orthorhombic Pca2₁ Hf0.5Zr0.5O2, in-plane cell vectors of the polar phase's (101) plane scaled by +1% biaxial strain, own orientation of lowest energy, one special quasi-random Hf16Zr16O64 cell by PBEsol (remark: not checked against measurements) -> energy difference from the polar Pca2_1 film, E − E_film(Pca2_1) 0.1 meV per formula unit
antipolar orthorhombic (Pbca) ZrO2 with Ga on 12.5% of the cation sites and compensating vacancies on 3.12% of the O sites, clamped to the polar phase's (111) plane at 0% biaxial strain, in its own lowest orientation, one quasi-random Zr28Ga4O62 cell by HSE06 on r2SCAN+rVV10 geometries (remark: not checked against measurements; the polar phase is strongly distorted) -> energy difference from the polar Pca2_1 film, E − E_film(Pca2_1) 44.1 meV per formula unit
O-deficient, Sc-doped monoclinic HfO2 (P21/c), 6.25% of cation sites holding Sc and 1.56% of O sites empty for charge neutrality, in-plane cell vectors of the polar phase's (001) plane scaled by +2% biaxial strain, own orientation of lowest energy, one special quasi-random Hf30Sc2O63 cell by HSE06 on r2SCAN+rVV10 geometries (remark: not checked against measurements) -> energy difference from the polar Pca2_1 film, E − E_film(Pca2_1) -95.1 meV per formula unit
tetragonal (P42/nmc) Hf0.5Zr0.5O2 with Sr on 6.25% of the cation sites and compensating vacancies on 3.12% of the O sites, clamped to the polar phase's (001) plane at +2% biaxial strain, in its own lowest orientation, one quasi-random Hf15Zr15Sr2O62 cell by r2SCAN+rVV10 (remark: this method missed its lab check; the tetragonal cell is distorted, and is tetragonal only on average) -> energy difference from the polar Pca2_1 film, E − E_film(Pca2_1) -6.7 meV per formula unit
lanthanum-doped ZrO2 in the polar Pca2_1 phase, La on 6.25% of cation sites with compensating V_O on 1.56% of O sites, in-plane cell vectors of the polar phase's (111) plane scaled by +2% biaxial strain, own orientation of lowest energy, one special quasi-random Zr30La2O63 cell by PBEsol (remark: not checked against measurements) -> energy difference from the polar Pca2_1 film, E − E_film(Pca2_1) 0.0 meV per formula unit
Ce:Hf0.5Zr0.5O2 in the antipolar Pbca phase, 12.5 cation% Ce, in-plane cell vectors of the polar phase's (001) plane scaled by -2% biaxial strain, own orientation of lowest energy, one special quasi-random Hf14Zr14Ce4O64 cell by r2SCAN (remark: not checked against measurements) -> energy difference from the polar Pca2_1 film, E − E_film(Pca2_1) -30.8 meV per formula unit
monoclinic (P21/c) HfO2 with La on 6.25% of the cation sites and Ta on 6.25% of the cation sites, clamped to the polar phase's (001) plane at 0% biaxial strain, in its own lowest orientation, one quasi-random Hf28La2Ta2O64 cell by r2SCAN (remark: not checked against measurements) -> energy difference from the polar Pca2_1 film, E − E_film(Pca2_1) -32.8 meV per formula unit
polar orthorhombic (Pca21) HfO2 with Gd on 6.25% of the cation sites and compensating vacancies on 1.56% of the O sites, clamped to the polar phase's (111) plane at +2% biaxial strain, in its own lowest orientation, one quasi-random Hf30Gd2O63 cell by r2SCAN (remark: not checked against measurements) -> energy difference from the polar Pca2_1 film, E − E_film(Pca2_1) 0.0 meV per formula unit